First-principles data

According to transition-state theory on optB88-vdW//r2SCAN+rVV10, tricarbonyl(trimethylenemethane)ruthenium adsorbed on a full inhibitor layer of aniline (bound by aniline → C6H6N* + ½ H2; 2.0 per nm²), less one molecule per cell, on clean cobalt (0001) surface (1.47 nm² cell) (remark: not checked against measurements; with estimated vibrations) has a molecular desorption activation energy from the local Arrhenius slope at 250 °C of 0.66 eV, a log10(k_des/s⁻¹) for molecular desorption at 150 °C of 10.3, a log10(k_des/s⁻¹) for molecular desorption at 250 °C of 11.9 and a log10(k_des/s⁻¹) for molecular desorption at 350 °C of 12.9.

At the transition-state theory on optB88-vdW//r2SCAN+rVV10 level, bis(ethylcyclopentadienyl)ruthenium adsorbed on a full inhibitor layer of bis(dimethylamino)dimethylsilane (bound by SiMe2(NMe2)2 → SiC6H17N2* + ½ H2; 2.0 per nm²), less one molecule per cell, on bare Mo(110) (1.54 nm² cell) (remark: not checked against measurements; with estimated vibrations) shows a molecular desorption activation energy from the local Arrhenius slope at 250 °C of 2.28 eV, a log10(k_des/s⁻¹) for molecular desorption at 150 °C of -8.8, a log10(k_des/s⁻¹) for molecular desorption at 250 °C of -3.5 and a log10(k_des/s⁻¹) for molecular desorption at 350 °C of 0.0.

According to transition-state theory on optB88-vdW//r2SCAN+rVV10, MoCl5 adsorbed on a full inhibitor layer of hexafluoroacetylacetone (enol) (bound by Hhfac + OH* → C5HO2F6* + H2O; 2.7 per nm²), less one molecule per cell, on amorphous Al2O3 with 7.2 OH per nm² (1.11 nm² cell) (remark: not checked against measurements; one patch of a glass that a learned potential made; the slab has a lower form; with estimated vibrations) has a molecular desorption activation energy from the local Arrhenius slope at 400 °C of 0.94 eV, a log10(k_des/s⁻¹) for molecular desorption at 250 °C of 9.0, a log10(k_des/s⁻¹) for molecular desorption at 400 °C of 11.0 and a log10(k_des/s⁻¹) for molecular desorption at 550 °C of 12.3.

According to transition-state theory on optB88-vdW//r2SCAN+rVV10, tricarbonyl(trimethylenemethane)ruthenium adsorbed on dried amorphous SiO2, with strained, exposed Si and 1.4 free OH per nm² (1.45 nm² cell) (remark: not checked against measurements; one patch of a glass that a learned potential made; the slab has a lower form) has a molecular desorption activation energy from the local Arrhenius slope at 250 °C of 0.77 eV, a log10(k_des/s⁻¹) for molecular desorption at 150 °C of 8.4, a log10(k_des/s⁻¹) for molecular desorption at 250 °C of 10.2, a log10(k_des/s⁻¹) for molecular desorption at 350 °C of 11.4 and a log10(k_des/s⁻¹) for molecular desorption at 450 °C of 12.2.

According to transition-state theory on HSE06-D3(BJ)//r2SCAN+rVV10, HfCl4 adsorbed on a full inhibitor layer of methanesulfonic acid (bound by MeSO3H + NH2* → CH3SO3* + NH3; 3.4 per nm²) on amorphous Si3N4 with 4.3 NH2 and 4.3 NH per nm² (1.16 nm² cell) (remark: not checked against measurements; one patch of a glass that a learned potential made; the slab has a lower form; with estimated vibrations) has a molecular desorption activation energy from the local Arrhenius slope at 250 °C of 1.54 eV, a log10(k_des/s⁻¹) for molecular desorption at 150 °C of -0.6, a log10(k_des/s⁻¹) for molecular desorption at 250 °C of 2.9 and a log10(k_des/s⁻¹) for molecular desorption at 350 °C of 5.3.

According to transition-state theory on rev-vdW-DF2//r2SCAN+rVV10, (cyclopentadienyl)tris(dimethylamido)hafnium adsorbed on a full inhibitor layer of pyridine (bound by pyridine → C5H4N* + ½ H2; 4.7 per nm²), less one molecule per cell, on clean tungsten (110) surface (1.48 nm² cell) (remark: not checked against measurements; with estimated vibrations) has a molecular desorption activation energy from the local Arrhenius slope at 250 °C of 0.85 eV, a log10(k_des/s⁻¹) for molecular desorption at 150 °C of 9.0, a log10(k_des/s⁻¹) for molecular desorption at 250 °C of 10.9 and a log10(k_des/s⁻¹) for molecular desorption at 350 °C of 12.2.

According to transition-state theory on rev-vdW-DF2//r2SCAN+rVV10, TiCl4 adsorbed on a full inhibitor layer of butanethiol (bound by BuSH → C4H9S* + ½ H2; 5.7 per nm²) on bare Ru(0001) (1.57 nm² cell) (remark: not checked against measurements; with estimated vibrations) has a molecular desorption activation energy from the local Arrhenius slope at 250 °C of 0.48 eV, a log10(k_des/s⁻¹) for molecular desorption at 150 °C of 10.5, a log10(k_des/s⁻¹) for molecular desorption at 250 °C of 11.6 and a log10(k_des/s⁻¹) for molecular desorption at 350 °C of 12.3.

According to transition-state theory on rev-vdW-DF2//r2SCAN+rVV10, methoxo(methyl)bis(methylcyclopentadienyl)hafnium adsorbed on a full inhibitor layer of acetylacetone (enol) (bound by Hacac → C5H7O2* + ½ H2; 2.7 per nm²), less one molecule per cell, on bare Cu(111) (1.48 nm² cell) (remark: not checked against measurements; with estimated vibrations) has a molecular desorption activation energy from the local Arrhenius slope at 250 °C of 0.85 eV, a log10(k_des/s⁻¹) for molecular desorption at 150 °C of 8.5, a log10(k_des/s⁻¹) for molecular desorption at 250 °C of 10.5 and a log10(k_des/s⁻¹) for molecular desorption at 350 °C of 11.8.

At the transition-state theory on ωB97M-V//r2SCAN+rVV10 level, MoO2Cl2 adsorbed on a full inhibitor layer of butylphosphonic acid (bound by BuPO3H2 + OH* → PC4H10O3* + H2O; 3.4 per nm²) on amorphous TiO₂ surface bearing 4.1 OH groups per nm² (1.46 nm² cell) (remark: not checked against measurements; one patch of a glass that a learned potential made; with estimated vibrations) shows a molecular desorption activation energy from the local Arrhenius slope at 400 °C of 0.73 eV, a log10(k_des/s⁻¹) for molecular desorption at 250 °C of 10.9 and a log10(k_des/s⁻¹) for molecular desorption at 400 °C of 12.4.

According to transition-state theory on optB88-vdW//r2SCAN+rVV10, (ethylcyclopentadienyl)(pyrrolyl)ruthenium adsorbed on bare C54-TiSi2(001) (1.57 nm² cell) (remark: not checked against measurements; the adsorbed molecule has a nearly broken bond; the slab has a lower form) has a molecular desorption activation energy from the local Arrhenius slope at 250 °C of 4.25 eV, a log10(k_des/s⁻¹) for molecular desorption at 150 °C of -32.0, a log10(k_des/s⁻¹) for molecular desorption at 250 °C of -22.3, a log10(k_des/s⁻¹) for molecular desorption at 350 °C of -15.8 and a log10(k_des/s⁻¹) for molecular desorption at 450 °C of -11.1.

At the transition-state theory on rev-vdW-DF2//r2SCAN+rVV10 level, tetrakis(dimethylamido)hafnium adsorbed on a full inhibitor layer of butanethiol (bound by BuSH + OH* → C4H9S* + H2O; 3.0 per nm²) on m-ZrO₂(1̄11) hydroxylated with 4.5 bridging OH nm⁻² (1.33 nm² cell) (remark: not checked against measurements; with estimated vibrations) shows a molecular desorption activation energy from the local Arrhenius slope at 250 °C of 0.77 eV, a log10(k_des/s⁻¹) for molecular desorption at 150 °C of 9.9, a log10(k_des/s⁻¹) for molecular desorption at 250 °C of 11.7 and a log10(k_des/s⁻¹) for molecular desorption at 350 °C of 12.9.

According to transition-state theory on rev-vdW-DF2//r2SCAN+rVV10, tricarbonyl(cycloheptatriene)molybdenum adsorbed on amorphous Ta₂O₅ surface bearing 4.7 OH groups per nm² (1.27 nm² cell) (remark: not checked against measurements; one patch of a glass that a learned potential made; the slab has a lower form) has a molecular desorption activation energy from the local Arrhenius slope at 250 °C of 1.11 eV, a log10(k_des/s⁻¹) for molecular desorption at 150 °C of 5.5, a log10(k_des/s⁻¹) for molecular desorption at 250 °C of 8.1, a log10(k_des/s⁻¹) for molecular desorption at 350 °C of 9.8 and a log10(k_des/s⁻¹) for molecular desorption at 450 °C of 11.0.